DFT results

## gas-phase reaction [Cd(OH)2]2 → 2 Cd(OH)2
ωB97M(2)//PBE0-D3(BJ) results
remark: not checked against measurements; a structure keeps a stray imaginary mode
dissociation enthalpy at 298 K: 143.1 kJ/mol

## gas-phase reaction [InI3]2 → 2 InI3
r2SCAN-D4//PBE0-D3(BJ) results
dissociation enthalpy at 298 K: 92.8 kJ/mol

## gas-phase reaction [Al(NHMe)3]2 → 2 Al(NHMe)3
PBE0-D3(BJ) results
remark: not checked against measurements
dissociation enthalpy at 298 K: 227.2 kJ/mol
reaction entropy at 298 K and 1 bar: 205 J/(mol K)

## gas-phase reaction Al2I6 → 2 AlI3
ωB97M(2)//PBE0-D3(BJ) results
remark: not checked against measurements
dissociation enthalpy at 298 K: 101.2 kJ/mol